Computed values

Formula	Space group	Method	Result	observed
TiPt₄Al₃	No. 51	r²SCAN	number of 3d electrons per titanium atom in filled states 2.8; centre of gravity of the occupied Ti 3d states with respect to the Fermi energy -2.93 eV; number of 5d electrons per platinum atom in filled states 9.0; centre of gravity of the occupied Pt 5d states with respect to the Fermi energy -4.53 eV; number of 3p electrons per aluminum atom in filled states 2.3; centre of gravity of the occupied Al 3p states with respect to the Fermi energy -4.99 eV	-
TiNb₁₂Al₃	No. 47	r²SCAN	bulk resistivity times mean free path along the axis where the product is largest 13.8 ×10⁻¹⁶ Ω m²	-
Sc₅Au₂Si₂	No. 64	r²SCAN	width of the photon-energy range with hyperbolic dispersion 0.00 eV; average interband ε₂ between 800 and 2500 nm 36	-
YBiPdSe₃	No. 63	r2SCAN+rVV10	density of electronic states at ε_F 0.041 per eV per atom	-
Ba₂OS	No. 31	r2SCAN+rVV10	electron band mass 0.49 m_0	-
ZnNi₉O₁₀	No. 2	r2SCAN+U	hole mass m_h at 5° off the b-axis 0.77 m_0; hole effective mass at 6° from the a* axis 5.0 m_0	-
Ba₂LaPaAs₄	No. 10	r2SCAN+rVV10 shifted to the HSE06 gap	long-wavelength refractive index 3.53; ε_∞ 12.5; index of refraction at 589 nm 3.33; birefringence in the long-wavelength limit 0.218; optical anisotropy Δn (589 nm) 0.316; lowest photon energy with direct absorption coefficient α_dir ≥ 1 μm⁻¹ 0.78 eV	-
TiRhPtSn	I-4m2	r²SCAN	bulk resistivity times mean free path along the axis where the product is largest 36.3 ×10⁻¹⁶ Ω m²; spin polarization of the current 27 %	-
CsKCa₂Bi₂	No. 99	r2SCAN+rVV10	volume 42.5 Å³/atom	-
SrMg₂ZnGa	No. 107	r²SCAN	width of the photon-energy range with hyperbolic dispersion 0.00 eV; average interband ε₂ between 800 and 2500 nm 20	-
Zr₂NiPdAg₂In₂	No. 115	r²SCAN	Zr 4d PDOS at E_F (states/eV/Zr atom) 0.77; Ni 3d PDOS at E_F (states/eV/Ni atom) 0.46; Pd 4d PDOS at E_F (states/eV/Pd atom) 0.15; Ag 4d PDOS at E_F (states/eV/Ag atom) 0.074; In 5s PDOS at E_F (states/eV/In atom) 0.012; In 5p PDOS at E_F (states/eV/In atom) 0.24	-
2-manganese tetraphosphide	No. 2	HSE06	calculated bandgap energy 1.54 eV	MnP4 (monoclinic 8-layer (8L), C2/c): band gap = 0.28 eV (single crystal, thermal gap, twice the resistivity activation energy, resistivity vs temperature)